Ra₂CeOsO₆ (radium cerium osmium oxide) (P6₃/mmc, #194) / DFT-HSE06 / calculated least direct gap: 1.37 eV